Calculated properties

At the PBEsol level, CdZnGe₄O₁₀ (Amm2, no. 38) (-1.6% biaxial strain parallel to (001)) shows a volume of 11.2 Å³ per atom. According to LDA, Ga₂AlAs₂Sb (Imm2, no. 44) (uniaxially strained by -1.5% along [100]) has an energy relative to the unstrained cell of 1.883 meV/atom and a uniaxial stress, positive in tension of -1.629 GPa. At the HSE06 level, beta-MnO2 (P42/mnm) (-1.5% biaxial strain in the (001) plane, other dimensions held) shows a net magnetic moment of 0.00 μB per atom. At the AM05 level, CdZnSe2 (P-4m2) (+1% biaxial strain in the (001) plane) shows a mean electron effective mass of 0.07 electron masses. According to revPBE, Nb₃Mo₃Al₂ intermetallic (Pmm2, no. 25) has a density of states within about 0.2 eV of the Fermi level of 0.929 states/eV per atom. At the PBEsol level, cubic cesium germanium tribromide (Pm3̄m, no. 221) shows a volume of 33.1 Å³ per atom. At the r2SCAN level, the chromium osmium oxide Cr₆OsO₁₂ (R3̄, no. 148) shows a largest spin moment on one atom of 2.900 μB. At the HSE06@PBE level, LiCaPbNbO₆ (F4̄3m, no. 216) shows a calculated band gap of 3.84 eV.